{"formula": "a-InGaZnO (In:Ga:Zn = 2:1:2)", "case": "O atom (bonded to 3 In and 1 Zn at 1.94 to 2.28 Å), defect-free, melt-quenched sample 6", "xc": "DFT (r2SCAN)", "remark": "such values missed their lab check; a learned potential made the glass", "quadrupole coupling C_Q of ¹⁷O [MHz]": -2.26, "field-gradient asymmetry η": 0.66}
{"formula": "one HF molecule on free-standing monolayer 1H-MoS2 with a vacancy of one Mo and three of its S neighbours (cut from the upper face)", "xc": "HSE06-D3(BJ) on r²SCAN+rVV10 geometries", "remark": "r2SCAN+rVV10 missed its lab check on the few such cases measured; the defect has reconstructed, with an atom moved to another site; the molecule can also react with the sheet", "adsorption energy (in its physisorption well on the upper side, negative if bound) [eV]": -0.192}
{"formula": "amorphous gallium zinc oxide with an atomic Ga:Zn ratio of 5:1", "case": "Ga atom (bonded to 4 O; 2.53 Å from the defect) at interstitial H (charge -1; as H on metal; nearest metals Ga at 1.5 Å, Zn at 2.1 Å, Ga at 2.5 Å, Ga at 2.8 Å and Ga at 2.9 Å)", "xc": "DFT (r2SCAN)", "remark": "such values missed their lab check; a learned potential made the glass; usually not the lowest form at this charge", "quadrupole coupling C_Q of ⁷¹Ga [MHz]": 12.7, "field-gradient asymmetry η": 0.22}
{"formula": "a-In2O3", "case": "O atom (bonded to 3 In; to 4 In without the defect; 3.58 Å from the defect) at an O vacancy with one H 3.8 Å away (charge -1; as H on metal; the missing O was bonded to 3 In; the metals nearest to the vacant site are In at 1.8 Å, In at 1.9 Å, In at 2.2 Å, In at 3.5 Å and In at 3.5 Å)", "xc": "HSE06 on r²SCAN geometries", "remark": "such values missed their lab check; a learned potential made the glass; it may ionize in a larger cell; metals trap two of the electrons, and in HSE06 such forms are almost never as stable as charge +1", "quadrupole coupling C_Q of ¹⁷O [MHz]": 3.78}
{"formula": "InP", "case": "C atom occupying an In lattice site, q = -1, with off-site relaxation of the carbon atom", "xc": "hybrid DFT (HSE06)", "remark": "rough, as its electronic state depends on the k-points", "on-site force constant of C (softest direction) [eV/Å²]": 3.7, "on-site force constant of C (intermediate direction) [eV/Å²]": 21.4, "on-site force constant of C (stiffest direction) [eV/Å²]": 21.4}
{"formula": "thermal ALD of CuAl2 on Al-terminated θ-CuAl2(001) from Cu(acac)2, then AlH3(N(CH3)3)", "case": "doses: 10 Pa for 2 s then 100 Pa for 10 s, with 5 s purges, acac: acetylacetonate", "xc": "a mean-field microkinetic model on rev-vdW-DF2 (worse than guessing on published processes)", "remark": "this model missed its lab check; the precursor already loosens a ligand as it lands; the model has no sink for the precursor's carbon, so any that stays limits growth; saturation is unsure, as dense layers rebuild the surface; the cycles deposit an excess of the co-reactant's metal, with solid Al2O3 favoured; the co-reactant alone keeps depositing its own metal; not yet steady", "net Al growth per cycle (100 °C) [atoms/nm²]": 5200, "net Cu growth per cycle (100 °C) [atoms/nm²]": 0.13, "net Al growth per cycle (300 °C) [atoms/nm²]": 6.8e+06, "net Cu growth per cycle (300 °C) [atoms/nm²]": 0.014}
{"formula": "gas-phase dissociation ScCl3(NMe3) → ScCl2(NMe3) + Cl", "xc": "B2GP-PLYP-D3(BJ)//ωB97X-D3(BJ)", "remark": "not checked against measurements", "bond dissociation energy at 0 K [eV]": 5.51}
{"formula": "a-InGaZnO (In:Ga:Zn = 4:1:1)", "case": "11 non-hydroxyl O atoms (those within 4 Å of the defect) at interstitial H (charge +1; as a hydroxyl; nearest metals Zn at 2.5 Å, In at 2.6 Å, In at 2.6 Å, In at 3.3 Å and Zn at 3.4 Å)", "xc": "DFT (r2SCAN)", "remark": "not checked against measurements; a learned potential made the glass; without the cell's charged background, about 0.2 eV higher per unit of positive charge", "mean initial-state O 1s binding-energy shift (relative to the same atoms without the defect) [eV]": 0.03}
{"formula": "α-cristobalite SiO2(101) with 4.9 single silanols per nm²", "case": "band of the O-H stretch of OH bonded to Hf (the 3rd highest in wavenumber of 3 such; one mode per cell) at the reacting site before the step Hf-O-H* + ZnEt2 → Hf-O-ZnEt* + C2H6 (earlier: HfCl4 binds at O-H and loses Cl as HCl, then H2O replaces the grafted group's Cl with OH, releasing HCl (three times)), 1.6 nm² cell", "xc": "rev-vdW-DF2", "remark": "such values missed their lab check in r2SCAN+rVV10", "harmonic wavenumber [cm-1]": 3683}
{"formula": "amorphous In-Ga-Zn oxide (In:Ga:Zn = 2:1:1)", "case": "O atom (bonded to 2 In, 1 Ga and 1 Zn; 2.89 Å from the defect) at an O vacancy holding one H (charge -1; as H on metal; the missing O was bonded to 3 In and 1 Zn; nearest metals In at 1.8 Å, In at 2.1 Å, Zn at 2.2 Å, In at 2.3 Å and Ga at 3.2 Å)", "xc": "HSE06 on r²SCAN geometries", "remark": "such values missed their lab check; a learned potential made the glass; it may ionize in a larger cell; metals trap two of the electrons, and in HSE06 such forms are almost never as stable as charge +1", "quadrupole coupling C_Q of ¹⁷O [MHz]": 3.16}
{"formula": "GaN", "case": "complex formed by an As atom occupying a N lattice site and the H interstitial, charge 0, spin 1/2, about Cs symmetry, nucleus: As with 4 Ga at 2.27 to 2.30 Å, part of the defect, 3.21 Å from the atom with the most spin", "xc": "hybrid DFT (HSE06)", "remark": "this charge is never the stable one; the isotropic part lacks core polarization; in a test radical the isotropic part was over 25% off the all-electron value", "principal ⁷⁵As hyperfine value (smallest in size) [MHz]": 6.40, "principal ⁷⁵As hyperfine value (middle in size) [MHz]": 6.49, "principal ⁷⁵As hyperfine value (largest in size) [MHz]": 7.49}
{"formula": "C-type Dy2O3", "case": "Ti interstitial", "xc": "r²SCAN with HSE06 band edges", "remark": "a lower state may be missing; an unsure finite-size correction; such peaks were too low in GaN", "emission peak if radiative (electron capture at charge +4) [eV]": 1.63}
{"formula": "the reaction H2* → 2 H* on Ru(10-15) precovered with 2.4 Me-amd per nm²", "case": "1.69 nm² cell, Me-amd: N,N'-dimethylacetamidinate", "xc": "harmonic transition-state theory on r²SCAN+rVV10//rev-vdW-DF2", "remark": "the same calculation in rev-vdW-DF2 missed its lab check on clean surfaces' barriers", "log10 of the backward rate constant in s⁻¹ (300 °C, per site at unit coverages)": 5.2}
{"formula": "the reaction MoO2(acac)2* + O* → MoO2(acac)* + CH3C(O)2CHC(CH3)O* on Mo(321) precovered with 7.8 O per nm²", "case": "1.67 nm² cell, acac: acetylacetonate", "xc": "harmonic transition-state theory on RPBE//rev-vdW-DF2", "remark": "the layer rearranges into a higher form than its reference, and a lower one may exist; only an estimate, as no saddle converged; may be too fast, as any rise to the separated fragments isn't counted", "log10 of the forward rate constant in s⁻¹ (200 °C, per site at unit coverages)": -24.9, "log10 of the forward rate constant in s⁻¹ (300 °C, per site at unit coverages)": -18.8, "log10 of the forward rate constant in s⁻¹ (400 °C, per site at unit coverages)": -14.4}
{"formula": "Cr/Ag(100), single adatom at a close-packed step", "xc": "transition-state theory on PBEsol with r²SCAN+rVV10's prefactor", "remark": "the same calculation in r2SCAN+rVV10 missed its lab check on barriers; the prefactor is assumed, and may be tenfold off", "rate per path of descending the step by exchange (25 °C) [s⁻¹]": 83000, "rate per path of descending the step by exchange (100 °C) [s⁻¹]": 2.8e+06, "rate per path of descending the step by exchange (250 °C) [s⁻¹]": 1.5e+08, "rate per path of descending the step by exchange (400 °C) [s⁻¹]": 1.4e+09}
{"formula": "antiferrodistortive SrTiO3", "case": "complex formed by a Na atom occupying a Sr lattice site and a Sc atom occupying a Ti lattice site, spin-1/2 center with charge -1 and roughly C1 symmetry", "xc": "DD-PBE0 on HSE06 geometries", "remark": "this charge is never the stable one; some of the distortion may be the host's own", "net spin on all the Na atoms [electrons]": 0.00, "net spin on all the O atoms [electrons]": 1.08, "net spin on all the Sc atoms [electrons]": 0.00, "net spin on all the Sr atoms [electrons]": -0.01, "net spin on all the Ti atoms [electrons]": -0.07}